Computed values

At the r²SCAN on HSE06 geometries level, the $\mathrm{Ba_{Hf}}$-$\mathrm{Nb_{Hf}}$ complex in baddeleyite-type HfO$_{2}$ (charge 0, spin 1/2, about C1 symmetry, nucleus: O with 3 Hf at 2.05 to 2.12 Å, 2.66 Å from the atom with the most spin) (remark: this charge is never the stable one; in a test radical the isotropic part was over 25% off the all-electron value) shows an isotropic ¹⁷O hyperfine coupling a of -7.69 MHz and an axial ¹⁷O hyperfine coupling b (A∥ = a + 2b) of -4.86 MHz.